First-principles data

Crystal, Space group, Theory, Remark, Theoretical band gap [eV]
rhombohedral CaAl₂GeO₆, #148, HSE, -, 6.61
cubic intermetallic La₆Zn₂₃, #225, r²SCAN, -, 0.00
monoclinic Sr₆Bi₂AsS, #14, HSE, -, 0.00
cubic strontium copper fluoride (SrCu₄F₁₂), #204, HSE, -, 0.00
monoclinic zinc manganese chromium fluoride (ZnMnCr₂F₈), #12, HSE, -, 3.25
orthorhombic intermetallic MnNi₆Al₅, #65, r²SCAN, -, 0.00
triclinic barium cobalt oxide (Ba₆Co₅O₁₅), #1, r2SCAN+U, -, 1.36
monoclinic neodymium yttrium chloride (NdYCl₃), #12, r2SCAN+rVV10, 4f levels left out, 0.71
quadruple perovskite LaCu₃Cr₄O₁₂, -, r2SCAN+U, -, 0.65
cubic intermetallic TaRuIrZn, #216, HSE, -, 0.17
Ba4PdTeI2, P2/m, HSE, -, 0.00
Fe7Sb10O18Cl8, P-1, HSE, -, 2.39
orthorhombic intermetallic VCo₅Ni₆, #71, HSE, -, 0.00
monoclinic Cr₃(PO₄)₂, #14, HSE, -, 3.94
tetragonal cerium americium oxide (Ce₄AmO₁₀), #139, HSE, -, 1.65
tetragonal intermetallic MnCoPt₂, #123, r²SCAN, -, 0.00